compound & space group & functional & result \\
\hline
triclinic MgSb₂H₄F₁₆ & No. 2 & r2SCAN+rVV10 & F 2p orbital occupancy per atom 5.6; centroid of the occupied F 2p PDOS (E_VBM = 0) -1.57 eV \\
BaAgSb & P-6m2 & r2SCAN+rVV10 & Sb 5p orbital occupancy per atom 4.6; centroid of the occupied Sb 5p PDOS (E_VBM = 0) -2.35 eV \\
monoclinic RuNi₆V₂ & No. 12 & r2SCAN & V 3d orbital occupancy per atom 3.9; occupied V 3d band centre relative to EF -2.50 eV; Ni 3d orbital occupancy per atom 8.8; occupied Ni 3d band centre relative to EF -2.23 eV; Ru 4d orbital occupancy per atom 7.4; occupied Ru 4d band centre relative to EF -3.28 eV \\
C13H18N2O4 & P-1 & r2SCAN+rVV10 & C 2p orbital occupancy per atom 2.8; centroid of the occupied C 2p PDOS (E_VBM = 0) -4.34 eV; H 1s orbital occupancy per atom 0.7; centroid of the occupied H 1s PDOS (E_VBM = 0) -4.56 eV; O 2p orbital occupancy per atom 4.6; centroid of the occupied O 2p PDOS (E_VBM = 0) -3.34 eV \\
cubic IrCrNbTi & No. 216 & r2SCAN & Ir 5d orbital occupancy per atom 7.8; occupied Ir 5d band centre relative to EF -4.25 eV \\
monoclinic Ti₆Ba₂O₁₁N₂ & No. 8 & r2SCAN & N 2p orbital occupancy per atom 4.1; centroid of the occupied N 2p PDOS (E_VBM = 0) -1.79 eV \\
tetragonal Ru₄TaSc₃ & No. 139 & r2SCAN & Sc 3d orbital occupancy per atom 1.8; occupied Sc 3d band centre relative to EF -1.94 eV; Ta 5d orbital occupancy per atom 3.7; occupied Ta 5d band centre relative to EF -2.67 eV; Ru 4d orbital occupancy per atom 7.5; occupied Ru 4d band centre relative to EF -2.02 eV \\
orthorhombic AlGaZnTi & No. 47 & r2SCAN & Ti 3d orbital occupancy per atom 3.2; occupied Ti 3d band centre relative to EF -1.91 eV; Zn 3d orbital occupancy per atom 9.9; occupied Zn 3d band centre relative to EF -7.90 eV; Ga 4s orbital occupancy per atom 1.1; occupied Ga 4s band centre relative to EF -7.29 eV \\